First-principles data

compound & functional & remark & result \\
\hline
tetragonal AgInSe$_{2}$ (101) on cubic Si (110) & r2SCAN+rVV10 & - & work of separation 1.69 J/m²; shortest distance across 2.29 Å; interface dipole 0.150 eV \\
rhombohedral Y$_{2}$C (10$\bar{1}$4) on monoclinic LuNbO$_{4}$ (010) & r2SCAN+rVV10 & this method failed a lab check: work of separation & work of separation 1.48 J/m² \\
rhombohedral Al$_{2}$O$_{3}$ (0001) on orthorhombic CaB$_{2}$O$_{4}$ (001) & r2SCAN+rVV10 & - & work of separation 1.00 J/m²; shortest distance across 1.80 Å; interface dipole 0.375 eV \\
P-3m1 Ni2In3(0001) on Fm-3m ScS(100) & r2SCAN+rVV10 & - & work of separation 1.13 J/m²; shortest distance across 2.84 Å; contact potential 1.55 eV \\
6H SiC (0001)B on trigonal ZrS$_{2}$ (0001) & r2SCAN+rVV10 & - & work of separation 0.735 J/m²; shortest distance across 2.19 Å; interface dipole -0.322 eV \\
orthorhombic LaRh (010) on fcc Cu (111), lattice match 2 & r2SCAN+rVV10 & - & work of separation 2.17 J/m²; shortest distance across 2.64 Å; contact potential -2.04 eV \\
cubic TiIr$_{3}$ (100) on B1 LaBi (100) & r2SCAN+rVV10 & - & work of separation 2.62 J/m²; shortest distance across 2.80 Å; contact potential 1.49 eV \\
I4/mmm Mn2Au(001) on P4/mmm TiAlN2(001) [rock salt (100)] & r2SCAN+rVV10 & - & work of separation 2.35 J/m²; shortest distance across 2.04 Å; contact potential 2.29 eV \\